{"compound": "Na3BiO4", "space_group": "P2/c", "system": "(10-1) surface, against: water", "method": "r2SCAN+rVV10", "semilocal ionisation energy [eV]": 5.60, "semilocal electron affinity [eV]": 3.95}
{"compound": "MgHf2N3F (0001)", "space_group": "R-3m", "method": "r2SCAN+rVV10", "semilocal ionisation energy [eV]": 4.48, "semilocal electron affinity [eV]": 2.87}
{"compound": "Pb2SnO4", "space_group": "Pbam", "system": "(110) surface, against: water", "method": "r2SCAN+rVV10", "semilocal ionisation energy [eV]": 4.82, "semilocal electron affinity [eV]": 2.17}
{"compound": "LiHoTe2 (100)", "space_group": "Fd-3m", "system": "against: TiO2", "method": "r2SCAN+rVV10", "remark": "4f levels left out", "semilocal ionisation energy [eV]": 4.97, "semilocal electron affinity [eV]": 3.77}
{"compound": "UB6O12 (3-1-21)", "space_group": "R-3", "method": "r2SCAN+rVV10", "remark": "about 1.4 eV less on a face of like energy", "semilocal ionisation energy [eV]": 8.90, "semilocal electron affinity [eV]": 6.66}
{"compound": "BaSi2O5 (100)", "space_group": "Pnma", "method": "r2SCAN+rVV10", "semilocal ionisation energy [eV]": 5.21, "semilocal electron affinity [eV]": -0.23}
{"compound": "BaSrTa2O4N2 (001)", "space_group": "Pmma", "method": "r2SCAN+rVV10", "remark": "the crystal distorts in a learned potential", "semilocal ionisation energy [eV]": 4.79, "semilocal electron affinity [eV]": 3.78}
{"compound": "Ba2Ca2Cu2Ga2O6SeS (001)", "space_group": "Pmma", "method": "r2SCAN+rVV10", "semilocal ionisation energy [eV]": 1.60, "semilocal electron affinity [eV]": 0.25}
{"compound": "HgAs2O6", "space_group": "P-31m", "system": "(0001) surface", "method": "r2SCAN+rVV10", "semilocal ionisation energy [eV]": 6.63, "semilocal electron affinity [eV]": 5.12}
{"compound": "NbVO5 (100)", "space_group": "P2_1/m", "method": "r2SCAN+rVV10", "semilocal ionisation energy [eV]": 9.51, "semilocal electron affinity [eV]": 7.31}
{"compound": "Ba12TiO8(O2)6", "space_group": "I4/mmm", "system": "(001) surface", "method": "r²SCAN", "remark": "from the mean of two faces 0.9 eV apart", "semilocal ionisation energy [eV]": 3.41, "semilocal electron affinity [eV]": 1.56}
{"compound": "NbO2(NO3)", "space_group": "C2/c", "system": "(010) facet", "method": "r2SCAN+rVV10", "semilocal ionisation energy [eV]": 8.54, "semilocal electron affinity [eV]": 6.61}